r2SCAN with HSE06 band edges predicts that interstitial Te in MgTe2O5 (Pbcn) (remark: further charges may be stable) has a charge-state transition level (+4/+2) referenced to the VBM of 0.36 eV, a charge-state transition level (+4/+2) under the CBM of 3.00 eV, a charge-state transition level (+2/0) referenced to the VBM of 1.18 eV, a charge-state transition level (+2/0) under the CBM of 2.19 eV, a charge-state transition level (0/-2) referenced to the VBM of 1.93 eV and a charge-state transition level (0/-2) under the CBM of 1.44 eV.

DD-RSH-CAM gives Si on N's site in c-Zr3N4 (I-43d) a charge-state transition level (+3/+1) referenced to the VBM of 0.99 eV, a charge-state transition level (+3/+1) under the CBM of 0.46 eV, a charge-state transition level (+1/-1) referenced to the VBM of 1.28 eV and a charge-state transition level (+1/-1) under the CBM of 0.17 eV.

HSE06 gives a Sc-on-Cu antisite defect in GaScCu2O4 (P-3m1, trigonal) (remark: further charges may be stable) a charge-state transition level (+2/+1) referenced to the VBM of 1.81 eV and a charge-state transition level (+2/+1) under the CBM of 0.71 eV.

r2SCAN+rVV10 with HSE06 band edges predicts that a missing Mg atom in ordered Mg0.5Zn0.5SnAs2 (I-4, tetragonal) (remark: further charges may be stable) has a charge-state transition level (+1/-2) referenced to the VBM of 0.38 eV and a charge-state transition level (+1/-2) under the CBM of 0.59 eV.

r2SCAN with HSE06 band edges predicts that a missing Li atom in half-Heusler AlLiGe has a charge-state transition level (0/-1) referenced to the VBM of 0.02 eV and a charge-state transition level (0/-1) under the CBM of 0.40 eV.

r2SCAN with HSE06 band edges gives C on P's site in SrCaZnP2 (Cmc21) (site 4a at 0 0.17 0.73) (remark: further charges may be stable) a charge-state transition level (0/-1) referenced to the VBM of 0.15 eV and a charge-state transition level (0/-1) under the CBM of 0.85 eV.

PBE0 gives a defect pair of substitutional Si on the Zr site and substitutional Ti on the Zr site in monoclinic zirconium oxide (P21/c, monoclinic) (remark: some electrons of Si_Zr–Ti_Zr(-2) may be the host's own) a charge-state transition level (-1/-2) referenced to the VBM of 5.33 eV.

r2SCAN with HSE06 band edges gives substitutional N on the O site in magnesium selenite (Pnma, orthorhombic) (4c site (0.07, 0.25, 0.82)) a charge-state transition level (+1/0) referenced to the VBM of 0.50 eV, a charge-state transition level (+1/0) under the CBM of 5.11 eV, a charge-state transition level (0/-1) referenced to the VBM of 2.21 eV and a charge-state transition level (0/-1) under the CBM of 3.40 eV.

r2SCAN with HSE06 band edges predicts that a missing Ti atom in Heusler TiFe2Si has a charge-state transition level (-1/-3) referenced to the VBM of 0.90 eV, a charge-state transition level (-1/-3) under the CBM of 1.03 eV, a charge-state transition level (-3/-4) referenced to the VBM of 1.10 eV and a charge-state transition level (-3/-4) under the CBM of 0.83 eV.

r2SCAN with HSE06 band edges predicts that Al on Mg's site in BaSrMgSi2O7 (P21) has a charge-state transition level (+1/-1) referenced to the VBM of 6.04 eV and a charge-state transition level (+1/-1) under the CBM of 0.26 eV.

HSE06 gives substitutional N on the O site in PtZnSr3O6 (R-3c, rhombohedral) a charge-state transition level (+1/0) referenced to the VBM of 0.64 eV, a charge-state transition level (+1/0) under the CBM of 3.76 eV, a charge-state transition level (0/-1) referenced to the VBM of 1.79 eV and a charge-state transition level (0/-1) under the CBM of 2.60 eV.

r2SCAN with HSE06 band edges predicts that substitutional Co on the Mg site in normal spinel magnesium thioindate has a charge-state transition level (+2/+1) referenced to the VBM of 0.39 eV, a charge-state transition level (+2/+1) under the CBM of 2.36 eV, a charge-state transition level (+1/0) referenced to the VBM of 0.63 eV, a charge-state transition level (+1/0) under the CBM of 2.12 eV, a charge-state transition level (0/-1) referenced to the VBM of 2.42 eV and a charge-state transition level (0/-1) under the CBM of 0.33 eV.

r2SCAN with HSE06 band edges gives interstitial O in Bi2Al4O9 (Pbam) (remark: further charges may be stable) a charge-state transition level (-1/-2) referenced to the VBM of 1.85 eV and a charge-state transition level (-1/-2) under the CBM of 2.25 eV.

HSE06 gives substitutional W on the As site in BaAs2O6 (C2/c, monoclinic) (atomic position 4e: 0, 0.69, 0.25) a charge-state transition level (+1/-1) referenced to the VBM of 3.26 eV and a charge-state transition level (+1/-1) under the CBM of 1.74 eV.

HSE06 gives H in an interstitial position in bismuth iodide (P-31m, trigonal) a charge-state transition level (+1/-1) referenced to the VBM of 1.99 eV and a charge-state transition level (+1/-1) under the CBM of 0.89 eV.

HSE06 gives substitutional Cl on the O site in magnesium diselenite (Pbcn, orthorhombic) (4c site (0, 0.43, 0.25)) (remark: further charges may be stable) a charge-state transition level (+1/0) referenced to the VBM of 2.52 eV, a charge-state transition level (+1/0) under the CBM of 1.87 eV, a charge-state transition level (0/-1) referenced to the VBM of 2.60 eV and a charge-state transition level (0/-1) under the CBM of 1.79 eV.